First-principles data

amorphous InGaZnO4 (cooled at 270 K/ps), In atom (neighbours O at 2.09, 2.10, 2.15, 2.18 and 2.27 Å; nearest metal Ga at 3.15 Å; 2.42 Å from the defect) at an O vacancy (charge +1; the missing O was bonded to 2 In and 2 Zn; nearest metals Zn at 1.8 Å, In at 2.0 Å, Zn at 2.1 Å, In at 2.4 Å and Ga at 3.4 Å) by HSE06 on r2SCAN geometries (remark: not checked against measurements; a learned potential made the glass; it may ionize in a larger cell; this method's Ga and In couplings were 30 to 70% too small in two measured radicals; the isotropic part lacks core polarization; this form is never the stable one in HSE06) → ¹¹⁵In isotropic hyperfine coupling constant 238 MHz, ¹¹⁵In hyperfine coupling tensor principal component (smallest in magnitude) 233 MHz, intermediate-magnitude principal value of the ¹¹⁵In hyperfine tensor 234 MHz, principal ¹¹⁵In hyperfine coupling constant of greatest magnitude 247 MHz